| Compound | Case | Theory | Sn-O Wiberg bond order (bond to the leaving group) | Intrinsic atomic orbital charge on the central Sn [e] | Intrinsic atomic orbital charge on the leaving O [e] | Sn-F Wiberg bond order (new bond) |
|---|---|---|---|---|---|---|
| intermediate 1 in the scission of the Sn-O bond of SnO2 (cluster model Sn(OH)3-OSn(OH)3) by HF in an aqueous medium | 6 further explicit waters, etchant at 1 mol/L, a path on which the metal first binds the new group; at this point: with the bond whole and a new group other than water on the metal | ωB97M-V/SMD//B3LYP-D4 | 0.40 | 1.99 | -0.87 | 0.46 |